Computed values

At the r2SCAN level, monoclinic Sr$_{4}$Ir$_{2}$In$_{3}$ (space group C2/m, no. 12) shows a reflectance (450 nm) of 44 %, a reflectance (550 nm) of 48 %, a reflectance (633 nm) of 54 % and a reflectance (650 nm) of 55 %. According to r2SCAN, tetragonal SrRuIrSi$_{2}$ (space group I$\bar{4}$m2, no. 119) has a reflectance (450 nm) of 35 %, a reflectance (550 nm) of 44 %, a reflectance (633 nm) of 44 % and a reflectance (650 nm) of 44 %. At the r2SCAN level, Ta3Ru4Zn (space group P4/mmm) shows a reflectance (450 nm) of 57 %, a reflectance (550 nm) of 53 %, a reflectance (633 nm) of 54 % and a reflectance (650 nm) of 55 %. At the r2SCAN level, orthorhombic Zr$_{3}$Zn$_{5}$ (space group Amm2, no. 38) shows a reflectance (450 nm) of 51 %, a reflectance (550 nm) of 52 %, a reflectance (633 nm) of 56 % and a reflectance (650 nm) of 57 %.